At the r2SCAN+rVV10 level, GaZrSe3 (P-3m1) (element: Se) shows a formation energy of a surface Se vacancy of 3.38 eV.

At the r2SCAN+D4 level, Lu4Hf3Se12 (No. 12) (element: Se) shows a formation energy of a surface Se vacancy of 4.07 eV.

At the r2SCAN+D4 level, 1T-hafnium diselenide (element: Se) shows a formation energy of a surface Se vacancy of 4.00 eV.

At the r2SCAN+rVV10 level, AlSe (aluminum monoselenide) (No. 194) (element: Se) shows a formation energy of a surface Se vacancy of 3.68 eV.

At the r2SCAN+rVV10 level, BaY2Hf4Se12 (No. 162) (element: Se) shows a formation energy of a surface Se vacancy of 4.17 eV.